Q: What does r2SCAN+rVV10 give for Li(100) [Im-3m] on an YGe(111) [Cmcm] substrate?
A: The work of separation is 1.30 J/m², the shortest distance across is 2.52 Å and the contact potential is -0.730 eV.

Task: estimate the r2SCAN+rVV10 result for P6/mmm TiB2(10-12) on I-42d AgGaTe2(110) (remark: this method failed a lab check: work of separation).
Answer: work of separation 2.15 J/m²

Q: What does r2SCAN meta-GGA give for PdGe/Ge(111)?
A: The interface energy is 0.933 J/m².

Task: estimate the r2SCAN+rVV10 with HSE06 band edges result for Ta(110) on ZrO2(100) (polar orthorhombic hafnia structure).
Answer: electron barrier 1.28 eV